First-principles data

Compound & Symmetry & System & Theory & Computed VBM–CBM gap [eV] \\
\hline
scheelite hafnium germanate & - & uniaxial strain ε = -1.2% along [100] & HSE06 hybrid DFT & 6.19 \\
Cu₄PtAl₅ & P4/mmm, #123 & keeping the Ir₄PtAl₅ lattice & GGA-PBEsol & 0.00 \\
BaSrPCl & R3m, #160 & - & r2SCAN meta-GGA & 1.63 \\
InB₂AlN₄ & I4̄, #82 & - & GW (G₀W₀@PBE) & 4.08 \\